Computed values

crystal & system & functional & remark & ΔE‡ relative to the adsorbed state [eV] & transition-state energy relative to the separated reactants [eV] & activation energy of the reverse reaction, measured from the adsorbed products [eV] & overall energy barrier, desorption included (largest energy rise from any state to any later state) [eV] \\
\hline
α-quartz SiO$_{2}$(0001) with 9.7 OH per nm², all in geminal Si(OH)2 pairs & etch step (*O)SiF3 + HF(g) + iPrOH(g) → *OH + CH3(CH(CH3)(OH))(g) + SiF4(g) (HF breaking the last Si-O back bond, with iPrOH as the proton's relay; once the site has reacted with 1 HF), 1.44 nm² cell & HSE06-D3(BJ)//r2SCAN+rVV10 & r2SCAN+rVV10 missed its lab check on barriers & 1.34 & -0.06 & 0.62 & 1.34 \\